DFT-r2SCAN run on TiMn in Pm-3m, no spin finished: calculated band gap = 0.00 eV